Relaxed structures from a DFT study of WOCl4 adsorbed on Si-terminated tetragonal WSi2(112) precovered with 5.6 I per nm²

They can include metastable forms and reference structures, such as a clean host or a free molecule. Learned potentials proposed many of the starting structures, and made any amorphous part.

A slab (Cl4I7OSi60W25, net moment 0.6 μB), relaxed in rev-vdW-DF2 with the first 48 atoms held:
97
Lattice="12.8777 0 0 -3.2607 9.6582 0 0 0 27.5" pbc="T T F"
Si 3.079 3.092 6
Si 9.518 3.092 6
Si -0.154 6.311 6
Si 6.285 6.311 6
Si 3.051 9.531 6
Si 9.49 9.531 6
Si 5.51 2.3 6.67
Si 11.949 2.3 6.67
Si 2.276 5.519 6.67
Si 8.715 5.519 6.67
Si -0.957 8.739 6.67
Si 5.482 8.739 6.67
W 1.479 1.485 7.322
W 7.918 1.485 7.322
W 4.685 4.705 7.322
W 11.124 4.705 7.322
W 1.451 7.924 7.322
W 7.89 7.924 7.322
Si 3.887 0.671 7.973
Si 10.326 0.671 7.973
Si 0.654 3.89 7.973
Si 7.093 3.89 7.973
Si 3.86 7.109 7.973
Si 10.299 7.109 7.973
Si 3.085 3.098 8.643
Si 9.524 3.098 8.643
Si -0.148 6.317 8.643
Si 6.29 6.317 8.643
Si 3.057 9.537 8.643
Si 9.496 9.537 8.643
W 5.493 2.283 9.294
W 11.932 2.283 9.294
W 2.26 5.503 9.294
W 8.699 5.503 9.294
W -0.973 8.722 9.294
W 5.465 8.722 9.294
Si 1.462 1.468 9.946
Si 7.901 1.468 9.946
Si 4.668 4.688 9.946
Si 11.107 4.688 9.946
Si 1.435 7.907 9.946
Si 7.874 7.907 9.946
Si 3.893 0.676 10.616
Si 10.332 0.676 10.616
Si 0.66 3.896 10.616
Si 7.099 3.896 10.616
Si 3.866 7.115 10.616
Si 10.304 7.115 10.616
W 3.091 3.1 11.26
W 9.521 3.078 11.291
W -0.141 6.312 11.252
W 6.27 6.323 11.268
W 3.061 9.512 11.284
W 9.474 9.528 11.269
Si 5.527 2.295 11.89
Si 11.933 2.286 11.886
Si 2.268 5.518 11.886
Si 8.683 5.515 11.888
Si -0.939 8.731 11.867
Si 5.41 8.781 11.888
Si 4.69 4.712 12.613
Si 8.017 7.867 12.614
Si 1.464 1.453 12.758
Si 7.94 1.481 12.832
Si 11.123 4.668 12.763
Si 1.436 7.883 12.76
W 3.886 0.691 13.113
W 0.676 3.891 13.117
W 10.368 7.123 13.135
W 7.105 3.922 13.182
W 10.392 0.727 13.262
W 3.874 7.038 13.3
Si 3.081 3.021 13.846
Si 6.202 0.084 13.859
Si 9.513 3.065 13.923
Si -0.15 6.244 13.861
Si 9.555 9.457 13.876
Si 6.155 8.065 14.047
Si 9.005 5.435 14.447
Si -0.575 2.2 14.49
Si 5.457 2.415 14.542
Si 2.351 5.299 14.509
Si 6.004 5.784 14.463
Si -0.774 8.686 14.482
I 3.244 8.249 15.879
I 6.694 9.589 16.029
O 8.981 5.637 16.11
I 5.141 1.996 16.997
I -0.344 2.132 16.98
I 2.106 5.095 17.011
I -0.843 8.506 16.966
I 5.925 5.732 17.113
Cl 8.669 3.037 17.305
W 8.737 5.31 17.916
Cl 8.71 7.558 18.489
Cl 10.898 5.136 18.59
Cl 7.7 4.723 19.887

A slab (Cl4I7OSi60W25, net moment 0.4 μB), relaxed in rev-vdW-DF2 with the first 48 atoms held:
97
Lattice="12.8777 0 0 -3.2607 9.6582 0 0 0 27.5" pbc="T T F"
Si 3.079 3.092 6
Si 9.518 3.092 6
Si -0.154 6.311 6
Si 6.285 6.311 6
Si 3.051 9.531 6
Si 9.49 9.531 6
Si 5.51 2.3 6.67
Si 11.949 2.3 6.67
Si 2.276 5.519 6.67
Si 8.715 5.519 6.67
Si -0.957 8.739 6.67
Si 5.482 8.739 6.67
W 1.479 1.485 7.322
W 7.918 1.485 7.322
W 4.685 4.705 7.322
W 11.124 4.705 7.322
W 1.451 7.924 7.322
W 7.89 7.924 7.322
Si 3.887 0.671 7.973
Si 10.326 0.671 7.973
Si 0.654 3.89 7.973
Si 7.093 3.89 7.973
Si 3.86 7.109 7.973
Si 10.299 7.109 7.973
Si 3.085 3.098 8.643
Si 9.524 3.098 8.643
Si -0.148 6.317 8.643
Si 6.29 6.317 8.643
Si 3.057 9.537 8.643
Si 9.496 9.537 8.643
W 5.493 2.283 9.294
W 11.932 2.283 9.294
W 2.26 5.503 9.294
W 8.699 5.503 9.294
W -0.973 8.722 9.294
W 5.465 8.722 9.294
Si 1.462 1.468 9.946
Si 7.901 1.468 9.946
Si 4.668 4.688 9.946
Si 11.107 4.688 9.946
Si 1.435 7.907 9.946
Si 7.874 7.907 9.946
Si 3.893 0.676 10.616
Si 10.332 0.676 10.616
Si 0.66 3.896 10.616
Si 7.099 3.896 10.616
Si 3.866 7.115 10.616
Si 10.304 7.115 10.616
W 3.086 3.087 11.258
W 9.496 3.1 11.285
W -0.156 6.317 11.287
W 6.292 6.3 11.271
W 3.058 9.533 11.263
W 9.494 9.533 11.287
Si 5.471 2.329 11.867
Si 11.941 2.298 11.883
Si 2.294 5.518 11.882
Si 8.721 5.502 11.887
Si 5.456 8.746 11.889
Si -0.966 8.703 11.997
Si 1.456 1.5 12.593
Si 7.99 1.43 12.673
Si 4.664 4.676 12.72
Si 7.871 7.9 12.725
Si 1.461 7.959 12.673
Si 11.097 4.675 12.829
W 0.692 3.869 13.114
W 3.912 0.705 13.151
W 10.382 0.687 13.182
W 3.898 7.133 13.166
W 10.252 7.102 13.171
W 7.105 3.945 13.266
Si 0.167 6.16 13.814
Si 6.227 6.319 13.837
Si 3.033 3.013 13.872
Si 9.473 3.071 13.903
Si 9.473 9.477 13.922
Si 6.018 1.748 14.147
Si 2.8 9.106 14.37
Si 11.834 2.578 14.493
Si 2.595 5.329 14.52
Si 8.584 5.787 14.506
Si 5.697 8.689 14.485
Si 2.111 0.266 14.781
I -1.201 7.089 15.732
I 5.995 3.519 15.986
O 5.627 8.542 16.164
I 11.686 3.113 16.946
Cl 8.649 1.649 16.996
I 2.387 5.175 17.012
I 8.416 6.027 17.007
I 2.509 9.066 17.031
I 2.042 1.017 17.166
W 5.339 9.165 17.889
Cl 7.509 9.335 18.547
Cl 5.121 7.026 18.738
Cl 7.644 0.383 19.803

A slab (Cl4I7OSi60W25, net moment 0.6 μB), relaxed in rev-vdW-DF2 with the first 48 atoms held:
97
Lattice="12.8777 0 0 -3.2607 9.6582 0 0 0 27.5" pbc="T T F"
Si 3.079 3.092 6
Si 9.518 3.092 6
Si -0.154 6.311 6
Si 6.285 6.311 6
Si 3.051 9.531 6
Si 9.49 9.531 6
Si 5.51 2.3 6.67
Si 11.949 2.3 6.67
Si 2.276 5.519 6.67
Si 8.715 5.519 6.67
Si -0.957 8.739 6.67
Si 5.482 8.739 6.67
W 1.479 1.485 7.322
W 7.918 1.485 7.322
W 4.685 4.705 7.322
W 11.124 4.705 7.322
W 1.451 7.924 7.322
W 7.89 7.924 7.322
Si 3.887 0.671 7.973
Si 10.326 0.671 7.973
Si 0.654 3.89 7.973
Si 7.093 3.89 7.973
Si 3.86 7.109 7.973
Si 10.299 7.109 7.973
Si 3.085 3.098 8.643
Si 9.524 3.098 8.643
Si -0.148 6.317 8.643
Si 6.29 6.317 8.643
Si 3.057 9.537 8.643
Si 9.496 9.537 8.643
W 5.493 2.283 9.294
W 11.932 2.283 9.294
W 2.26 5.503 9.294
W 8.699 5.503 9.294
W -0.973 8.722 9.294
W 5.465 8.722 9.294
Si 1.462 1.468 9.946
Si 7.901 1.468 9.946
Si 4.668 4.688 9.946
Si 11.107 4.688 9.946
Si 1.435 7.907 9.946
Si 7.874 7.907 9.946
Si 3.893 0.676 10.616
Si 10.332 0.676 10.616
Si 0.66 3.896 10.616
Si 7.099 3.896 10.616
Si 3.866 7.115 10.616
Si 10.304 7.115 10.616
W 3.101 3.077 11.258
W 9.522 3.072 11.266
W -0.138 6.324 11.276
W 6.265 6.325 11.281
W 3.042 9.518 11.281
W 9.475 9.525 11.274
Si -0.963 8.762 11.842
Si 5.514 2.291 11.886
Si 11.95 2.279 11.88
Si 2.274 5.514 11.891
Si 8.688 5.518 11.874
Si 5.418 8.768 11.874
Si 7.993 7.867 12.649
Si 4.711 4.697 12.665
Si 11.118 4.659 12.736
Si 1.456 1.432 12.789
Si 7.93 1.468 12.763
Si 1.452 7.86 12.757
W 0.683 3.881 13.114
W 10.342 7.109 13.13
W 3.904 0.694 13.24
W 10.375 0.738 13.243
W 7.137 3.929 13.159
W 3.869 7.057 13.332
Si 3.119 3.008 13.813
Si 9.527 3.061 13.851
Si -0.127 6.144 13.903
Si 9.528 9.454 13.9
Si 3.03 9.577 13.874
Si 6.095 8.145 14.088
Si -0.728 8.416 14.277
Si 9.045 5.373 14.435
Si -0.619 2.224 14.487
Si 5.895 2.23 14.522
Si 2.537 5.154 14.523
Si 6.104 5.848 14.456
I 9.599 0.196 15.979
I 3.092 8.048 15.976
O 9.155 5.354 16.111
I 3.031 0.261 16.206
I 6.05 2.195 17.02
I -0.734 2.495 16.968
I 2.512 4.709 17.014
Cl 9.351 8.193 16.989
I 6.232 6.053 17.185
W 9.112 6.015 17.839
Cl -1.524 6.01 18.296
Cl 8.885 3.888 18.744
Cl 8.312 6.932 19.8

A slab (Cl4I7OSi60W25), relaxed in rev-vdW-DF2 with the first 48 atoms held:
97
Lattice="12.8777 0 0 -3.2607 9.6582 0 0 0 27.5" pbc="T T F"
Si 3.079 3.092 6
Si 9.518 3.092 6
Si -0.154 6.311 6
Si 6.285 6.311 6
Si 3.051 9.531 6
Si 9.49 9.531 6
Si 5.51 2.3 6.67
Si 11.949 2.3 6.67
Si 2.276 5.519 6.67
Si 8.715 5.519 6.67
Si -0.957 8.739 6.67
Si 5.482 8.739 6.67
W 1.479 1.485 7.322
W 7.918 1.485 7.322
W 4.685 4.705 7.322
W 11.124 4.705 7.322
W 1.451 7.924 7.322
W 7.89 7.924 7.322
Si 3.887 0.671 7.973
Si 10.326 0.671 7.973
Si 0.654 3.89 7.973
Si 7.093 3.89 7.973
Si 3.86 7.109 7.973
Si 10.299 7.109 7.973
Si 3.085 3.098 8.643
Si 9.524 3.098 8.643
Si -0.148 6.317 8.643
Si 6.29 6.317 8.643
Si 3.057 9.537 8.643
Si 9.496 9.537 8.643
W 5.493 2.283 9.294
W 11.932 2.283 9.294
W 2.26 5.503 9.294
W 8.699 5.503 9.294
W -0.973 8.722 9.294
W 5.465 8.722 9.294
Si 1.462 1.468 9.946
Si 7.901 1.468 9.946
Si 4.668 4.688 9.946
Si 11.107 4.688 9.946
Si 1.435 7.907 9.946
Si 7.874 7.907 9.946
Si 3.893 0.676 10.616
Si 10.332 0.676 10.616
Si 0.66 3.896 10.616
Si 7.099 3.896 10.616
Si 3.866 7.115 10.616
Si 10.304 7.115 10.616
W 3.083 3.09 11.271
W 9.519 3.101 11.25
W -0.162 6.319 11.284
W 6.285 6.317 11.256
W 3.057 9.53 11.263
W 9.495 9.53 11.276
Si 5.519 2.295 11.874
Si 11.931 2.305 11.884
Si 2.278 5.531 11.887
Si 8.719 5.523 11.885
Si 5.491 8.738 11.883
Si -0.965 8.715 11.993
Si 1.449 1.505 12.609
Si 4.678 4.683 12.733
Si 7.899 1.457 12.761
Si 11.083 4.674 12.806
Si 7.85 7.899 12.765
Si 1.454 7.954 12.794
W 0.682 3.882 13.139
W 7.109 3.906 13.134
W 3.893 7.132 13.146
W 3.925 0.737 13.165
W 10.364 0.699 13.158
W 10.251 7.103 13.182
Si 0.066 6.172 13.826
Si 3.05 3.073 13.874
Si 9.429 3.074 13.868
Si 6.194 6.293 13.867
Si 3.021 9.509 13.886
Si 9.453 9.487 13.897
Si 5.584 2.375 14.491
Si 11.816 2.536 14.499
Si 2.522 5.421 14.522
Si 8.502 5.729 14.497
Si 5.454 8.915 14.514
Si 2.093 0.238 14.764
I -1.275 7.058 15.782
I 11.234 2.943 16.921
I 5.643 2.467 16.963
I 2.374 5.404 17.005
I 8.259 5.848 16.989
I 5.353 8.891 16.997
I 1.746 1.098 17.091
Cl 1.641 8.764 18.436
Cl -1 7.2 19.286
Cl 3.989 1.656 20.14
W 0.085 9.097 20.095
Cl 1.264 0.146 20.787
O 0.827 8.497 21.485

A slab (Cl4I7OSi60W25), relaxed in rev-vdW-DF2 with the first 48 atoms held:
97
Lattice="12.8777 0 0 -3.2607 9.6582 0 0 0 27.5" pbc="T T F"
Si 3.079 3.092 6
Si 9.518 3.092 6
Si -0.154 6.311 6
Si 6.285 6.311 6
Si 3.051 9.531 6
Si 9.49 9.531 6
Si 5.51 2.3 6.67
Si 11.949 2.3 6.67
Si 2.276 5.519 6.67
Si 8.715 5.519 6.67
Si -0.957 8.739 6.67
Si 5.482 8.739 6.67
W 1.479 1.485 7.322
W 7.918 1.485 7.322
W 4.685 4.705 7.322
W 11.124 4.705 7.322
W 1.451 7.924 7.322
W 7.89 7.924 7.322
Si 3.887 0.671 7.973
Si 10.326 0.671 7.973
Si 0.654 3.89 7.973
Si 7.093 3.89 7.973
Si 3.86 7.109 7.973
Si 10.299 7.109 7.973
Si 3.085 3.098 8.643
Si 9.524 3.098 8.643
Si -0.148 6.317 8.643
Si 6.29 6.317 8.643
Si 3.057 9.537 8.643
Si 9.496 9.537 8.643
W 5.493 2.283 9.294
W 11.932 2.283 9.294
W 2.26 5.503 9.294
W 8.699 5.503 9.294
W -0.973 8.722 9.294
W 5.465 8.722 9.294
Si 1.462 1.468 9.946
Si 7.901 1.468 9.946
Si 4.668 4.688 9.946
Si 11.107 4.688 9.946
Si 1.435 7.907 9.946
Si 7.874 7.907 9.946
Si 3.893 0.676 10.616
Si 10.332 0.676 10.616
Si 0.66 3.896 10.616
Si 7.099 3.896 10.616
Si 3.866 7.115 10.616
Si 10.304 7.115 10.616
W 3.068 3.069 11.235
W 9.493 9.531 11.239
W 9.497 3.083 11.271
W -0.129 6.303 11.296
W 6.285 6.305 11.256
W 3.037 9.539 11.278
Si 11.936 2.271 11.86
Si 5.423 2.351 11.889
Si 8.704 5.515 11.879
Si -0.96 8.735 11.888
Si 5.455 8.736 11.935
Si 2.282 5.517 12.033
Si 8.029 1.421 12.641
Si 1.459 1.437 12.708
Si 1.494 7.938 12.707
Si 7.912 7.923 12.678
Si 4.687 4.707 12.765
Si 11.104 4.673 12.752
W 10.328 7.106 13.096
W 10.393 0.71 13.179
W 0.629 3.864 13.164
W 7.142 3.969 13.234
W 3.944 7.19 13.236
W 3.866 0.648 13.289
Si 2.999 3.335 13.815
Si 6.382 6.306 13.819
Si 9.557 3.027 13.866
Si -0.193 6.391 13.86
Si 6.155 1.685 14.07
Si 9.385 9.306 14.135
Si -0.676 2.102 14.399
Si 9.14 5.379 14.49
Si 5.833 8.578 14.471
Si -1.087 8.721 14.513
Si 2.74 9.084 14.551
Si 1.128 4.983 15.274
I 3.443 5.979 15.744
O 8.734 8.773 15.684
I 3.184 1.818 15.866
I 6.398 3.471 15.964
Cl 11.952 1.918 16.54
W 7.191 9.353 16.462
Cl 8.828 1.274 16.851
I 9.373 5.262 16.972
I -1.251 8.412 17.02
I 2.559 9.146 17.094
Cl 6.215 7.309 17.163
I 0.544 4.845 17.68
Cl 7.902 9.363 18.686

A slab (I7Si60W24), relaxed in rev-vdW-DF2 with the first 48 atoms held:
91
Lattice="12.8777 0 0 -3.2607 9.6582 0 0 0 27.5" pbc="T T F"
Si 3.079 3.092 6
Si 9.518 3.092 6
Si -0.154 6.311 6
Si 6.285 6.311 6
Si 3.051 9.531 6
Si 9.49 9.531 6
Si 5.51 2.3 6.67
Si 11.949 2.3 6.67
Si 2.276 5.519 6.67
Si 8.715 5.519 6.67
Si -0.957 8.739 6.67
Si 5.482 8.739 6.67
W 1.479 1.485 7.322
W 7.918 1.485 7.322
W 4.685 4.705 7.322
W 11.124 4.705 7.322
W 1.451 7.924 7.322
W 7.89 7.924 7.322
Si 3.887 0.671 7.973
Si 10.326 0.671 7.973
Si 0.654 3.89 7.973
Si 7.093 3.89 7.973
Si 3.86 7.109 7.973
Si 10.299 7.109 7.973
Si 3.085 3.098 8.643
Si 9.524 3.098 8.643
Si -0.148 6.317 8.643
Si 6.29 6.317 8.643
Si 3.057 9.537 8.643
Si 9.496 9.537 8.643
W 5.493 2.283 9.294
W 11.932 2.283 9.294
W 2.26 5.503 9.294
W 8.699 5.503 9.294
W -0.973 8.722 9.294
W 5.465 8.722 9.294
Si 1.462 1.468 9.946
Si 7.901 1.468 9.946
Si 4.668 4.688 9.946
Si 11.107 4.688 9.946
Si 1.435 7.907 9.946
Si 7.874 7.907 9.946
Si 3.893 0.676 10.616
Si 10.332 0.676 10.616
Si 0.66 3.896 10.616
Si 7.099 3.896 10.616
Si 3.866 7.115 10.616
Si 10.304 7.115 10.616
W 3.092 3.098 11.255
W 9.521 3.079 11.269
W -0.152 6.315 11.263
W 6.271 6.323 11.26
W 3.058 9.51 11.274
W 9.476 9.525 11.283
Si 5.524 2.29 11.88
Si 11.94 2.293 11.877
Si 2.273 5.52 11.885
Si 8.689 5.514 11.883
Si -0.945 8.727 11.872
Si 5.408 8.779 11.878
Si 4.695 4.71 12.639
Si 8.006 7.877 12.624
Si 1.47 1.459 12.764
Si 7.923 1.471 12.829
Si 11.124 4.673 12.78
Si 1.437 7.876 12.765
W 3.899 0.682 13.121
W 0.684 3.896 13.117
W 10.382 0.74 13.239
W 7.108 3.927 13.172
W 10.356 7.132 13.186
W 3.876 7.044 13.312
Si 3.099 2.996 13.841
Si 6.228 0.011 13.869
Si 9.531 3.082 13.872
Si -0.125 6.253 13.88
Si 9.548 9.505 13.891
Si 6.132 8.095 14.048
Si 8.872 5.469 14.354
Si -0.669 2.279 14.472
Si 5.562 2.341 14.519
Si 2.437 5.236 14.509
Si 6.058 5.804 14.518
Si -0.774 8.695 14.498
I 3.183 8.153 15.915
I 9.817 0.052 16.009
I 5.518 2.053 17.006
I -0.796 2.615 16.962
I 2.41 4.879 17.005
I 6.467 5.873 17.042
I -0.963 8.639 16.995
